## In4NSbAs2 [Pm]
HSE06 hybrid DFT results
formation enthalpy: -0.05 eV atom⁻¹

## RuCu7 [P4/mmm, #123]
r2SCAN+SOC results
formation enthalpy: 0.15 eV atom⁻¹

## In3Al2Sb5 [R3m, #160]
HSE06 hybrid DFT results
formation enthalpy: -0.24 eV atom⁻¹

## Cs2Pb2BrCl5 [Cm, #8]
r2SCAN meta-GGA results
formation enthalpy: -1.75 eV atom⁻¹